When low-density amorphous InGaZnO$_{4}$ (4.75 g/cm³) with one O atom replaced by N (first shell of the O site before the defect is introduced: Zn at 2.06 Å, In at 2.07 and 2.09 Å) is calculated with DD-PBE0 (remark: a learned potential made the glass; not checked against measurements, and a related check on crystals missed; one site in one model), the ΔE$_{rxn}$ of O vacancy filling (½N$_{2}$ reference, charge 0 → -1, E$_{F}$ = E$_{C}$, negative when favored) is 0.61 eV and the ΔE$_{rxn}$ of O vacancy filling (½N$_{2}$ reference, charge +2 → -1, E$_{F}$ = E$_{C}$, negative when favored) is -1.79 eV.
When N on O's site in amorphous In-Ga-Zn oxide (In:Ga:Zn = 2:1:1) (at an O site originally bonded to Ga at 1.79 Å, Zn at 1.93 Å, In at 2.08 Å) is calculated with HSE06 (relaxed in HSE06) (remark: a learned potential made the glass; not checked against measurements, and a related check on crystals missed; one site in one model), the ΔE$_{rxn}$ of O vacancy filling (½N$_{2}$ reference, charge 0 → -1, E$_{F}$ = E$_{C}$, negative when favored) is 0.98 eV and the ΔE$_{rxn}$ of O vacancy filling (½N$_{2}$ reference, charge +2 → -1, E$_{F}$ = E$_{C}$, negative when favored) is 0.64 eV.
When fluorine substituting for oxygen in amorphous indium gallium zinc oxide (In:Ga:Zn = 2:1:2) (O site, original bond lengths 1.80 Å (Ga), 1.96 Å (Zn), 2.10 Å (In)) is calculated with HSE06 (remark: a learned potential made the glass; not checked against measurements; one site in one model), the ΔE$_{rxn}$ of O vacancy filling (½F$_{2}$ reference, charge 0 → +1, E$_{F}$ = E$_{C}$, negative when favored) is -3.80 eV and the ΔE$_{rxn}$ of O vacancy filling (½F$_{2}$ reference, charge +2 → +1, E$_{F}$ = E$_{C}$, negative when favored) is -4.27 eV.
When chlorine substituting for oxygen in amorphous indium gallium zinc oxide (In:Ga:Zn = 3:1:1) (O site, first coordination shell in the undefected structure: 2 Ga (1.85, 1.95 Å) + 1 In (2.16 Å)) is calculated with HSE06 (remark: a learned potential made the glass; not checked against measurements; one site in one model), the ΔE$_{rxn}$ of O vacancy filling (½Cl$_{2}$ reference, charge 0 → +1, E$_{F}$ = E$_{C}$, negative when favored) is -2.82 eV and the ΔE$_{rxn}$ of O vacancy filling (½Cl$_{2}$ reference, charge +2 → +1, E$_{F}$ = E$_{C}$, negative when favored) is -0.42 eV.
When F on O's site in amorphous In-Ga oxide (In:Ga = 1:5) (at an O site originally bonded to Ga at 1.84 Å, Ga at 1.84 Å, Ga at 1.92 Å) is calculated with r2SCAN (remark: a learned potential made the glass; not checked against measurements; one site in one model), the ΔE$_{rxn}$ of O vacancy filling (½F$_{2}$ reference, charge 0 → +1, E$_{F}$ = E$_{C}$, negative when favored) is -3.85 eV and the ΔE$_{rxn}$ of O vacancy filling (½F$_{2}$ reference, charge +2 → +1, E$_{F}$ = E$_{C}$, negative when favored) is -4.97 eV.
When fluorine substituting for oxygen in amorphous indium gallium zinc oxide (In:Ga:Zn = 1:3:2) (O site with bonds of 1.85 Å to Ga, 2.06 and 2.12 Å to In and 2.47 Å to Zn before substitution) is calculated with HSE06 (remark: a learned potential made the glass; not checked against measurements; one site in one model), the ΔE$_{rxn}$ of O vacancy filling (½F$_{2}$ reference, charge 0 → +1, E$_{F}$ = E$_{C}$, negative when favored) is -3.53 eV and the ΔE$_{rxn}$ of O vacancy filling (½F$_{2}$ reference, charge +2 → +1, E$_{F}$ = E$_{C}$, negative when favored) is -4.71 eV.
When a single Cl-for-O substitution in amorphous-phase Ga$_{2}$O$_{3}$ (O site, first coordination shell in the undefected structure: 3 Ga at 1.79, 1.86, 1.98 Å) is calculated with HSE06 (remark: a learned potential made the glass; not checked against measurements; one site in one model), the ΔE$_{rxn}$ of O vacancy filling (½Cl$_{2}$ reference, charge 0 → +1, E$_{F}$ = E$_{C}$, negative when favored) is 0.13 eV and the ΔE$_{rxn}$ of O vacancy filling (½Cl$_{2}$ reference, charge +2 → +1, E$_{F}$ = E$_{C}$, negative when favored) is -2.56 eV.
When nitrogen substituting for oxygen in amorphous indium gallium zinc oxide (In:Ga:Zn = 1:2:1) (O site, original bond lengths 1.85 Å (Ga), 1.94 Å (Zn), 2.27 Å (In)) is calculated with HISS (remark: a learned potential made the glass; not checked against measurements, and a related check on crystals missed; one site in one model), the ΔE$_{rxn}$ of O vacancy filling (½N$_{2}$ reference, charge 0 → -1, E$_{F}$ = E$_{C}$, negative when favored) is -0.07 eV and the ΔE$_{rxn}$ of O vacancy filling (½N$_{2}$ reference, charge +2 → -1, E$_{F}$ = E$_{C}$, negative when favored) is -1.85 eV.
When chlorine substituting for oxygen in amorphous indium gallium zinc oxide (In:Ga:Zn = 5:1:6) (in place of an O atom that was bonded to four Zn atoms at 1.91, 1.93, 1.94 and 1.98 Å) is calculated with HSE06 (remark: a learned potential made the glass; not checked against measurements; one site in one model), the ΔE$_{rxn}$ of O vacancy filling (½Cl$_{2}$ reference, charge 0 → +1, E$_{F}$ = E$_{C}$, negative when favored) is -1.61 eV and the ΔE$_{rxn}$ of O vacancy filling (½Cl$_{2}$ reference, charge +2 → +1, E$_{F}$ = E$_{C}$, negative when favored) is -1.79 eV.
We ran HSE06 on F-doped amorphous In-Ga-O (one F_O, In:Ga = 3:1) (O site, first coordination shell in the undefected structure: 2 Ga (1.84, 1.88 Å) + 1 In (2.18 Å)) (remark: a learned potential made the glass; not checked against measurements; one site in one model) and found that its ΔE$_{rxn}$ of O vacancy filling (½F$_{2}$ reference, charge 0 → +1, E$_{F}$ = E$_{C}$, negative when favored) is -4.47 eV and its ΔE$_{rxn}$ of O vacancy filling (½F$_{2}$ reference, charge +2 → +1, E$_{F}$ = E$_{C}$, negative when favored) is -4.24 eV.